1. Ba3Mg2 in P4/mmm: MS-PBEl DOS near EF (about ±0.2 eV) 1.012 states/eV per atom
2. monoclinic La₆SbTe₃S₂ (010) surface in C2/m, No. 12, film 13.0 angstroms in thickness: HSE DOS near EF (about ±0.2 eV) 0.413 states/eV per atom
3. hexagonal Ga₂RuSc₆ (101̄0) surface in P6̄2m, No. 189, film 6.6 angstroms in thickness: HSE12 DOS near EF (about ±0.2 eV) 0.700 states/eV per atom
4. monoclinic Co₂Ge₃ (010) surface in C2/c, No. 15, film 9.9 angstroms in thickness: BEEF-vdW DOS near EF (about ±0.2 eV) 0.471 states/eV per atom
5. InTi₂N, thin (112̄0)-oriented layer, thickness: approx. 9 Å, indexing: ordered cell: mTASK DOS near EF (about ±0.2 eV) 0.463 states/eV per atom
6. cubic AuSn (110) surface in Pm3̄m, No. 221, film 14.8 angstroms in thickness: GGA-PBEsol DOS near EF (about ±0.2 eV) 0.444 states/eV per atom
7. Sc4Pd2AuGa in R-3m: GGA-PBEsol DOS near EF (about ±0.2 eV) 0.684 states/eV per atom, shear modulus (VRH average) 38.72 GPa, Young's modulus E in the Hill approximation 104.1 GPa, C11 171.5 GPa, C12 88.89 GPa, C13 77.89 GPa
8. Mg2Sc3Ni2 in Cmmm, (110) surface, 7.2 Å film: GGA-PBEsol DOS near EF (about ±0.2 eV) 1.243 states/eV per atom, spin polarization near EF 5.80 %, largest local spin magnetic moment μ_spin 0.241 Bohr magnetons
9. tetragonal InMnHf₂ in P4/mmm, No. 123: v2-sregTM DOS near EF (about ±0.2 eV) 0.343 states/eV per atom, Fermi-surface average of vF 3.175 10⁵ m/s
10. InAg₅Au₄, thin (100)-oriented layer, thickness: approx. 7 Å, indexing: ordered cell: r²SCAN (remark: doubtful) DOS near EF (about ±0.2 eV) 0.222 states/eV per atom
11. trigonal AlCo (112̄0) surface in P3m1, No. 156, film 8.0 angstroms in thickness: HSE DOS near EF (about ±0.2 eV) 0.228 states/eV per atom, spin polarization near EF 25.98 %, largest local spin magnetic moment μ_spin 2.053 Bohr magnetons
12. monoclinic VHfS₂Se₂ in C2/m, No. 12, two-dimensional crystal, layer number N = 1: GGA-PBEsol DOS near EF (about ±0.2 eV) 0.441 states/eV per atom, spin polarization near EF 84.61 %, largest local spin magnetic moment μ_spin 1.438 Bohr magnetons
13. tetragonal Ag₄TeSe₅ in I4/m, No. 87: rMS-RPBEl DOS near EF (about ±0.2 eV) 0.479 states/eV per atom
14. ZrNb2Mo2, (001) film, about 9 Å thick (on the ordered crystal's own axes), with W for the outermost Mo: LDA DOS near EF (about ±0.2 eV) 1.138 states/eV per atom
15. orthorhombic Co₅Fe in Cmmm, No. 65: HSE DOS near EF (about ±0.2 eV) 0.382 states/eV per atom, spin polarization near EF -47.79 %, largest local spin magnetic moment μ_spin 3.310 Bohr magnetons
16. trigonal Mo₄W₃Nb₂ (112̄0) surface in P3̄m1, No. 164, film 8.9 angstroms in thickness: GGA-PBEsol DOS near EF (about ±0.2 eV) 0.723 states/eV per atom
17. YMn2GeSi, (100) film, about 8 Å thick, with Re for the outermost Mn: LDA DOS near EF (about ±0.2 eV) 0.830 states/eV per atom
18. hexagonal Cu₂Au₃Zr₃ in P6̄2m, No. 189: SOGGA DOS near EF (about ±0.2 eV) 1.016 states/eV per atom
19. trigonal Al₃Co in P3̄m1, No. 164: HSE DOS near EF (about ±0.2 eV) 0.323 states/eV per atom, spin polarization near EF -15.55 %, largest local spin magnetic moment μ_spin 1.421 Bohr magnetons
20. Au5In2Sb2 in P-3m1, (10-10) surface, 14.2 Å film: r²SCAN DOS near EF (about ±0.2 eV) 0.351 states/eV per atom
21. tetragonal InNb₃ (110) surface in P4/mmm, No. 123, film 4.8 angstroms in thickness: HSE12s DOS near EF (about ±0.2 eV) 1.046 states/eV per atom
22. cubic AgPd₂Sb (110) surface in Fm3̄m, No. 225, film 6.8 angstroms in thickness: GGA-PBEsol (remark: doubtful) DOS near EF (about ±0.2 eV) 0.496 states/eV per atom
23. SnAs, thin (101̄0)-oriented layer, approx. thickness 10 Å, Sb instead of the outermost As: GGA-PBEsol DOS near EF (about ±0.2 eV) 0.448 states/eV per atom
24. tetragonal Ga₄PtIr₃ in P4/mmm, No. 123: HSE DOS near EF (about ±0.2 eV) 0.162 states/eV per atom
25. hexagonal Sc₂NS (112̄0) surface in P6₃/mmc, No. 194, film 8.3 angstroms in thickness: GGA-PBEsol DOS near EF (about ±0.2 eV) 0.353 states/eV per atom
26. orthorhombic Al₂Ca₃Si₂ (100) surface in Immm, No. 71, film 10.2 angstroms in thickness: optPBE-vdW DOS near EF (about ±0.2 eV) 0.787 states/eV per atom
27. rhombohedral BiHfTe in R3̄m, No. 166: rev-vdW-DF2 DOS near EF (about ±0.2 eV) 0.457 states/eV per atom
28. Zr4In2N in I41/amd, (001) surface, 13.8 Å film: r²SCAN DOS near EF (about ±0.2 eV) 0.669 states/eV per atom
29. Mg3La4Sc in P4/mmm, (110) surface, 8.2 Å film: GGA-PBEsol DOS near EF (about ±0.2 eV) 1.397 states/eV per atom
30. rhombohedral Al₄PdIr₂La (101̄0) surface in R3̄m, No. 166, film 6.1 angstroms in thickness: HSE DOS near EF (about ±0.2 eV) 0.434 states/eV per atom
31. hexagonal W₂N₃, two-dimensional crystal, layer number N = 1: LDA DOS near EF (about ±0.2 eV) 0.429 states/eV per atom
32. MgY3N in R-3c, (10-10) surface, 3.9 Å film: r2SCAN+D3(BJ) DOS near EF (about ±0.2 eV) 0.983 states/eV per atom